Computed values

Cu_(1−x)Sn_x (x = 0.072%) with 200 nm crystallites and Σ5(310) grain boundaries
functional: GGA-PBE
segregation energy: -0.871 eV

doped GaAs layer (d = 0.5 µm, N = 2·10¹⁵ cm⁻³)
functional: GGA-PBEsol
energy above the binaries: 0.0 meV per atom